## cluster of 2 gold atoms on hydroxylated monoclinic HfO2(-111) with terminal and bridging OH densities of 2.3 and 2.3 per nm², lowest-energy flat-lying configuration
r2SCAN+rVV10 results
smallest Au-Au separation within the cluster: 2.49 Å
shortest distance to a surface O atom: 2.21 Å
overall charge state of the cluster from Bader charge analysis: -0.10 e
Hirshfeld net spin population N↑ − N↓ of the cluster: 0.0 μ_B
metal–support adhesion energy of the whole cluster, with the free cluster held in its adsorbed shape (positive if bound): 2.59 eV

## a-InGaZnO4 (6.9 OH/nm²), surface Ga atom (bonded to 3 O, and to N of the adsorbate; 1.4 Å below the adsorbate-free surface's top heavy atom) beside the adsorbed product of the step O-H* + O-Hf(NEtMe)3* → (O)2Hf(NEtMe)2* + HNEtMe (earlier: Hf(NEtMe)4 binds at O-H and loses NEtMe as HNEtMe), 0.86 nm⁻² coverage
HSE06 ΔSCF on r2SCAN+rVV10 geometries results
remark: its lab check passed, but had no case like this; one small patch, and a learned potential made the glass; the surface is metastable, as it has a lower form; its calibration, in a metal, may not carry over; the product may have lower forms
binding energy Eb of the gallium 2p3/2 level with respect to the vacuum level of the surface without adsorbates (calibrated to one measured line): 1122.86 eV

## amorphous Ta3N5 with one added In atom, charge state +3, averaged over cells
r2SCAN results
remark: a learned potential made the glass
Bader charge on the indium (In) atom before migration: 1.69 e
initial-state total magnetic moment for migration: 0.0 μ_B
distance between In and the closest neighboring atom in the initial configuration for migration: 2.16 Å
E_strain of the glass (initial state of migration): 2.16 eV

## tetragonal MgZnSe2 (magnesium zinc selenide) (P-4m2, #115), Ni(i), chemically ordered alloy, growth conditions giving the lowest formation energy, Δμ(Ni) = 0 eV with respect to elemental Ni
r2SCAN+rVV10 with HSE06 band edges results
remark: a lower state may be missing; an unsure finite-size correction; not checked against measurements
E_f(q = +3, EF = E_VBM): 0.15 eV

## O vacancy near the SiO2/Si(001) interface (model 3), 0.1 Å into the amorphous SiO2 from interface 1, total charge 0, reaction: Si-Si + H2O → Si-OH + H-Si
r2SCAN+rVV10 results
remark: one path at one site in one model; not checked against measurements
IS energy referenced to the separated reactants, neutral site and gas-phase H2O: -0.08 eV
apparent activation energy relative to the separated neutral site and gas-phase H2O: 1.66 eV
ΔEFS vs. neutral site + H2O(g): -0.72 eV

## bilayer of a-HfO2 on top of a-InGaZnO4, interstitial H (charge +1; 5.8 Å into the amorphous InGaZnO4 from the interface; nearest its centre are H at 0.0 Å, O at 1.0 Å and O at 1.8 Å) in a stack
PBEsol on HSE06 geometries results
remark: atoms' shifts narrowly missed their lab check; one small model of the interface
defect-induced O 1s core-level binding-energy shift without final-state effects, for an individual atom 2.8 Å from the defect centre: 0.22 eV
defect-induced O 1s core-level binding-energy shift without final-state effects, for an individual atom 2.9 Å from the defect centre: 0.22 eV
defect-induced Ga 2p core-level binding-energy shift without final-state effects, for an individual atom 2.9 Å from the defect centre: 0.27 eV
defect-induced O 1s core-level binding-energy shift without final-state effects, for an individual atom 3.0 Å from the defect centre: 0.28 eV
defect-induced O 1s core-level binding-energy shift without final-state effects, for an individual atom 3.2 Å from the defect centre: 0.26 eV
defect-induced In 3d core-level binding-energy shift without final-state effects, for an individual atom 3.3 Å from the defect centre: 0.23 eV

## zinc blende SiGe, Au(Si), ordered alloy, total magnetic moment 0 μB for q = -1 and 1 μB for q = -2
HISS results
remark: the spin is unsure; the same atoms are lower as another defect
total mass-weighted distortion ΔQ (-1/-2): 2.01 amu^½ Å
peak atomic displacement for the -1/-2 charge-state pair: 0.08 Å

## film of SiO2 on (001) Si0.75Ge0.25 fully strained to Si, Si atom (bonded to 1 O at 1.64 Å, 2 Si at 2.33 to 2.35 Å and 1 Ge at 2.39 Å; bonded to the added O; 1.0 Å into the Si0.75Ge0.25 from the interface) at a Si dangling bond (backed by two Si and one Ge, a model of the Pb1 centre) with added OH (charge 0; 0.2 Å into the amorphous SiO2 from the interface) in a stack
r2SCAN ΔSCF on HSE06 geometries results
remark: atoms' shifts narrowly missed their lab check; one small model of the interface; the alloy is an ordered stand-in; the frozen core made Si's shifts 12% too large in test molecules
Si 2p CLS vs. the mean BE in the defect-free Si0.75Ge0.25 interior: 0.66 eV

## amorphous In-Ga-Zn oxide (In:Ga:Zn = 2:1:1), O atom (bonded to 1 In and 2 Ga; 2.79 Å from the defect) at an O vacancy with one H 2.6 Å away (charge -1; as H on metal; the missing O was bonded to 1 In, 1 Ga and 2 Zn; the metals nearest to the vacant site are Ga at 1.6 Å, In at 1.7 Å, Zn at 2.2 Å, Zn at 2.3 Å and Zn at 3.6 Å)
r2SCAN results
remark: such values missed their lab check; a learned potential made the glass; metals trap two of the electrons, and in HSE06 such forms are almost never as stable as charge +1
NQCC C_Q for ¹⁷O: 3.91 MHz
EFG asymmetry parameter η: 0.87

## cubic gallium(III) arsenide (GaAs) (F-43m, #216), Cu in an interstitial site at the As core of the perfect 60° dislocation, Burgers vector 1/2⟨110⟩, line along ⟨110⟩, glide plane (111), core structure: glide set, with a 5/7 ring and a single period, one defect per 16.0 Å of line
r2SCAN results
distance between Cu and its closest neighboring atom at the core, charge +1: 2.27 Å
Löwdin charge on Cu at the dislocation core in charge state +1: 0.74 e
core-centre distance of the minimum-energy site, charge +1: 0.5 Å
ΔV/V (Voronoi) of its most favorable site in the clean core (q = +1): 1.1 %

## amorphous GaZnO_x (Ga/Zn = 1/2), O atom (neighbours Zn at 1.94 Å (which has 3 O), Ga at 1.95 Å (4 O), Zn at 2.02 Å (4 O), Zn at 2.14 Å (5 O); 3.47 Å from the defect) at an O vacancy (charge +2; the missing O was bonded to 1 Ga and 3 Zn; nearest metals Zn at 2.3 Å, Zn at 2.4 Å, Zn at 2.7 Å, Ga at 3.0 Å and Ga at 3.5 Å)
LAK on r2SCAN geometries results
remark: such values missed their lab check; a learned potential made the glass
NQCC C_Q for ¹⁷O: 3.19 MHz
EFG asymmetry parameter η: 0.24

## Cu2O (Pn-3m), Zn on Cu's site next to Zn on Cu's site, in its lowest form at each charge
DD-r2SCAN results
remark: not checked against measurements
ΔV_rel (q = +1, EF = EV): 4.6 Å3
relaxation volume (charge state +1, electron reservoir at the CBM): 7.9 Å3

## MIM structure with a monoclinic ZrO2(010) dielectric, TiN(001) electrodes and 5.5 × 10¹⁴ cm⁻² of excess O, Ti atom (bonded to 5 N at 1.98 to 2.47 Å, 1 O at 2.02 Å and 1 F at 2.05 Å; bonded to the added F; 0.3 Å outside the electrode's outer plane) at interstitial F (2.1 Å into the monoclinic ZrO2(010) from the electrode's outer plane) in a stack
PBEsol ΔSCF on r2SCAN geometries results
remark: atoms' shifts narrowly missed their lab check; one small model of the interface; includes a wider rearrangement of the stack
Fermi-level-referenced Ti 2p3/2 binding energy (calibrated with one measured line): 456.57 eV
Ti 2p XPS peak shift on the binding-energy scale, measured from the mean position inside the defect-free electrode: 1.08 eV
Ti 2p core-level shift in the initial-state approximation, relative to the average for atoms inside the electrode in the absence of the defect: 1.08 eV
ΔEB(Ti 2p), final-state component, with zero at the mean line inside the electrode of the defect-free stack: 0.00 eV

## reaction Ga(CH3)3(g) + Si2Cl6(g) → Ga(SiCl3)(CH3)2(g) + SiCl3CH3(g)
PW6B95-D3(BJ)//ωB97X-D3(BJ) results
remark: not checked against measurements
molar reaction enthalpy ΔrH at T = 298 K: -57.8 kJ/mol

## acac(ads) + HI(ads) → Hacac(ads) + I(ads) on Cu(111), Hacac: acetylacetone (enol), acac: acetylacetonate
harmonic transition-state theory on rev-vdW-DF2 results
remark: this method missed its lab check on barriers; no saddle, as the path falls straight to the products
log10 of the site-normalized forward rate constant in s⁻¹ at unit coverages, 200 °C: 12.7
log10 of the site-normalized forward rate constant in s⁻¹ at unit coverages, 300 °C: 12.4
log10 of the site-normalized forward rate constant in s⁻¹ at unit coverages, 400 °C: 12.2
log10 of the reverse rate constant in s⁻¹ at 300 °C, per site at unit coverages: -0.8

## rhombohedral lanthanum aluminum oxide (R-3c, #167), Ga(La), under the most favourable growth conditions for the dopant, Δμ_Ga = -0.17 eV and Δμ_La = -4.74 eV relative to the elemental phases
r2SCAN with HSE06 band edges + a polaron self-interaction correction results
remark: not checked against measurements
E_f(q = +1, EF = E_VBM): 1.93 eV